{"compound": "a-SiO₂ surface at a coverage of 4.1 OH/nm²", "system": "band of the O-H stretch of weakly hydrogen-bonded OH bonded to Si (one mode per cell) at the reacting site after the step O-H* + O-Ru(EtCp)* → (O)2Ru* + EtCpH (earlier: Ru(EtCp)(dmpd) binds at O-H and loses dmpd as Hdmpd; dmpd = 2,4-dimethylpentadienyl), 1.5 nm² supercell", "method": "r2SCAN+rVV10", "remark": "one small patch, and a learned potential made the glass; the product may have lower forms", "d_avg of the bonds involved in the stretching mode [Å]": 0.962, "Cartesian harmonic force constant k coupling the two atoms along their bond [eV/Å²]": 49.1, "hydrogen-bonding distance r(H···O) [Å]": 2.25}
{"compound": "NbAl₃", "space_group": "I4/mmm, #139", "system": "magnesium diffusing by the vacancy mechanism, on the Al sublattice, in a pair with one Al vacancy", "method": "RPBE on r2SCAN geometries", "remark": "not checked against measurements", "solute–vacancy binding enthalpy at 0 K (positive when the pair is bound) [eV]": -0.05}
{"compound": "a-Ta₂O₅ surface, OH coverage 4.7 nm⁻²", "system": "reaction O-Ti(NMe2)3* + H2O → O-Ti(NMe2)2(OH)* + HNMe2 (co-reactant's ligand exchange; following O-H* + Ti(NMe2)4 → O-Ti(NMe2)3* + HNMe2; the grafted Ti is bonded to two O and one OH of the surface), surface cell area 1.27 nm²", "method": "RPBE//r2SCAN+rVV10", "remark": "not checked against measurements; one patch of a glass that a learned potential made; other bonds change too", "reaction energy after desorption of the gaseous product, relative to the separated reactants [eV]": -1.65, "energy of reaction from isolated reactants to adsorbed products, before any product desorbs [eV]": -1.34, "desorption energy E_des (gaseous product) [eV]": -0.31}
{"compound": "AlN", "system": "calcium–hafnium complex (Ca_Al–Hf_Al), charge +1, spin 1/2, about C1 symmetry, nucleus: Al with 4 N at 1.85 to 1.94 Å, 1.94 Å from the atom with the most spin", "method": "HSE06 hybrid DFT", "remark": "the isotropic part lacks core polarization", "isotropic ²⁷Al HFCC [MHz]": -20.6, "axial part b of the aluminum-27 hyperfine interaction (A∥ = A_iso + 2b) [MHz]": 0.88}
{"compound": "clean α-MoO₃(010)", "system": "ligand transfer O* + SOBr2 → O-SOBr* + Br*, which hands Br to a top Mo atom (originally bonded to 6 O), surface unit cell of 1.29 nm²", "method": "r2SCAN+rVV10", "remark": "the slab may be too thin", "Bader charge of the reacting Mo at the TS [e]": 2.71, "Bader charge of the reacting O at the TS [e]": -0.93, "Bader charge of the reacting S at the TS [e]": 1.90, "Bader charge of the reacting Br at the TS [e]": -0.39}
{"compound": "W adatom on freestanding 1L-WSe₂ (2H, biaxial strain ε = +4%)", "method": "r2SCAN+rVV10+SOC", "remark": "the adatom has sunk in, nearly as a split interstitial; the same atoms are lower as another defect; such values missed their lab check", "(+1/0) level relative to the valence band maximum [eV]": -0.12, "donor ionization energy (+1/0) [eV]": 1.08, "defect level ε(+1/0) with respect to the vacuum level [eV]": -5.38}
{"compound": "initially bare Mo(211), after adsorbing 6.2 Br per nm²", "system": "removal of one surface atom as MoBr4(g), 0.97 nm² cell", "method": "RPBE//r2SCAN+rVV10", "remark": "not checked against measurements; an upper bound; r2SCAN+rVV10's magnetism here may be an artefact", "energy cost of removal at the easiest site found, with any ligands abstracted from the surface [eV]": 6.43}
{"compound": "A-La₂O₃", "system": "yttrium–hydrogen complex (Y_La–Hᵢ), charge -1, atom: O with 1 Y at 2.35 Å and 3 La at 2.35 to 2.39 Å, 2.4 Å from the defect", "method": "r2SCAN ΔSCF", "remark": "such values missed their lab check", "O 1s BE shift referenced to the same crystallographic site in the pristine host [eV]": -0.13, "O 1s core-level shift with respect to the site-averaged pristine bulk value [eV]": 0.00, "initial-state term of ΔEB(O 1s) (defective minus perfect crystal, same site) [eV]": -0.19, "core-hole screening component of the oxygen 1s XPS chemical shift vs. the same crystallographic site in the defect-free crystal [eV]": 0.06}
{"compound": "nitrogen vacancy (V_N) in the vicinity of the HfO₂/GaN(0001) interface", "system": "3.5 Å into the GaN from interface 2, the N face, (000-1), of GaN against HfO2, at a site bonded to 4 Ga, Fermi level at the VBM of GaN, against N2 molecules", "method": "HISS", "remark": "one site in one model; not checked against measurements", "formation energy of the defect with charge q = +3 [eV]": -1.80, "formation energy of the defect with charge q = +2 [eV]": -0.52, "formation energy of the defect with charge q = +1 [eV]": 0.64, "formation energy of the defect with charge q = 0 [eV]": 4.50, "formation energy of the defect with charge q = -1 [eV]": 8.05}
{"compound": "aqueous cleavage of the Si-O bond of Si(NH2)3-OSiH3 (a cluster model of silicon oxynitride) by HO2⁻ (keeping its O-O bond)", "system": "explicit solvation by 3 further H2O, 1 mol dm⁻³ etchant, by an associative mechanism", "method": "PBE0-D3(BJ)/SMD//B3LYP-D4", "remark": "this method missed its lab check; the change with temperature is unreliable; probably overstates the barrier, as another protonated group would leave first", "log10(k_Eyring/s⁻¹) per bond at 80 °C with 1 mol/L etchant": 1.9}
{"compound": "HCl adsorbed on Si-terminated Mo3Si(110) precovered with 11.8 O per nm²", "system": "1.35 nm² cell", "method": "r2SCAN+rVV10//rev-vdW-DF2", "remark": "the same calculation in rev-vdW-DF2 missed its lab check on clean surfaces; the surface itself rearranges; an adsorbed state may be short-lived; the layer has a lower arrangement that the search missed", "ΔE_ads (negative for stable adsorption) [eV]": -0.50, "adsorption energy difference from the bare surface (positive if weaker) [eV]": -0.18}
{"compound": "rearranged form of fluorinated β-Ga2O3(010), with terminal F and bridging F", "system": "recoil ejection of GaF from the surface, GaF with its bridging ligands kicked collectively along the outward normal, 2 Ga–O + 3 Ga–F + 1 F–Ga bonds to the surface, Ga depth 1.57 Å below the top atom, cell area 1.37 nm², 0 K", "method": "r2SCAN molecular dynamics", "remark": "not checked against measurements", "estimated outward kinetic energy Ek retained by GaF₄ after ejection by a recoil of 14.49 eV [eV]": 0.12, "estimated outward kinetic energy Ek retained by GaF₄ after ejection by a recoil of 15.29 eV [eV]": 0.76}